According to r2SCAN with HSE06 band edges, a Zn vacancy defect in Zn₃(AsO₄)₂ (space group No. 14) (Wyckoff position 4e at (0.02, 0.14, 0.61)) has a (0/2+) defect level above the top of the valence band of 1.15 eV, a (0/2+) defect level below the bottom of the conduction band of 3.23 eV, a (2−/−) defect level above the top of the valence band of 1.88 eV and a (2−/−) defect level below the bottom of the conduction band of 2.50 eV.
At the r2SCAN+rVV10 level, the (101̄7) face of Sn₃IrS₈ (space group No. 166) (terminated by 2 S (out of 3 S) over S (out of 3 S), S, SnIr, 2 S (out of 3 S) and 2 Sn) shows a work function Φ of 6.3 eV.
At the HSE06 level, the (101̄0) face of LaTiSbO₆ (space group No. 163) (terminated by half a layer of La₂O₄ over TiSb, from the bulk band edges) shows an electron affinity of 2.8 eV.
According to HSE06, the (10-12) surface of Sr3HfTi2O9 (space group P-3m1) (ending in half a plane of O over Sr3HfTi2O3, from the bulk band edges) has an electron affinity of 3.3 eV.